First-principles data

We ran DFT-LDA on H2Mg2O3 (P-3m1) (remark: doubtful: it includes the strain energy of another functional's geometry) and found that its formation energy per atom is -2.29 eV/atom.
We ran OFR2 on Co3NiCu2 (Amm2) (remark: doubtful: it includes the strain energy of another functional's geometry) and found that its formation energy per atom is 0.11 eV/atom.
When Ag2HfTeO6 (Fm-3m) is calculated with r²SCAN, the formation energy per atom is -1.66 eV/atom.
We ran DFT-LDA on Y2Si2Se7 (C2/m) (remark: doubtful: it includes the strain energy of another functional's geometry) and found that its formation energy per atom is -0.87 eV/atom.
We ran GGA-PBEsol on Be2CdZn2Se5 (I-4m2) and found that its formation energy per atom is -0.65 eV/atom.
We ran GGA-PBEsol on K3RhClF5 (Cm) and found that its formation energy per atom is -2.19 eV/atom.
When Ir3CuAl4 (I4/mmm) (I4/mmm ordered phase, 42% dissimilar pairs) is calculated with GGA-PBEsol, the formation energy per atom is -0.75 eV/atom.
When Ca2MgSO6 (Fm-3m) is calculated with GGA-PBEsol, the formation energy per atom is -2.33 eV/atom.
We ran rev-vdW-DF2 on SbN2F5 (Immm) and found that its formation energy per atom is -1.69 eV/atom.
We ran HSE on V2CoNi2Si4 (P3m1) (remark: doubtful) and found that its formation energy per atom is -0.17 eV/atom.
We ran SG4 on Cd2SnHg3Te6 (Cm) (remark: doubtful: it includes the strain energy of another functional's geometry) and found that its formation energy per atom is -0.17 eV/atom.
When Hf3Si3N8 (R3) is calculated with AM05 (remark: doubtful: it includes the strain energy of another functional's geometry), the formation energy per atom is -1.16 eV/atom.
We ran BLYP on Zr2Co2Cu (C2/c) (remark: doubtful: it includes the strain energy of another functional's geometry) and found that its formation energy per atom is -0.27 eV/atom.
We ran GGA-PBEsol on CaGd3Cd12 (P-6m2) and found that its formation energy per atom is -0.29 eV/atom.
When Rh7Ni2 (P-31m) is calculated with HSE, the formation energy per atom is -0.06 eV/atom.
We ran WC on RuRhAl4 (Cmmm) (remark: doubtful: it includes the strain energy of another functional's geometry) and found that its formation energy per atom is -0.69 eV/atom.